DFT (PBEsol) predicts that monoclinic ScLaNa2Te4 [P2/m] has a transverse speed of sound in a polycrystal of 1.901 km/s and an elastic Debye temperature of 200.4 K. DFT (PBEsol) predicts that tetragonal RhMo2V3 [P4/mmm] has a lowest optical phonon at the zone centre (negative if imaginary) of 85.94 cm⁻¹, a resistivity from phonons at 300 K (in the basal plane) of 27.99 μΩ cm, a resistivity from phonons at 300 K (along c) of 42.01 μΩ cm, an electron-phonon coupling constant λ of 0.582 and an electrons' mean free path at 300 K of 5.316 nm. HSEsol gives hexagonal GaTi2 [P-62m] a density of states within about 0.2 eV of the Fermi level of 0.420 states/eV per atom. TASK gives orthorhombic Pb3SnSTeSe2 [Pmm2] a calculated smallest direct gap of 1.052 eV. DFT (PBEsol) predicts that tetragonal Tl2GaZr [I4/mmm] has a density of states within about 0.2 eV of the Fermi level of 0.339 states/eV per atom and a mean Fermi velocity of 6.884 10⁵ m/s. DFT (PBEsol) gives CaYSe2 [P4/mmm] an elastic constant C13 of 17.26 GPa, an elastic constant C33 of 172.1 GPa, an elastic constant C44 of 28.86 GPa, a Drude plasma energy (mean over directions) of 4.741 eV, a Drude plasma energy (in the basal plane) of 4.812 eV and a Drude plasma energy (along c) of 4.597 eV. DFT (LDA) gives YSbO3 [R3m] (at 1.5 GPa) a volume of 16.4 Å³ per atom. DFT (LDA) predicts that Cs3Li3As2 [R-3m] has a mean electron mass of 0.19 electron masses.